Computed values

r2SCAN gives NbTaGeSe in P1 (remark: doubtful: it includes the strain energy of another functional's geometry) an E_form of -0.49 eV/atom.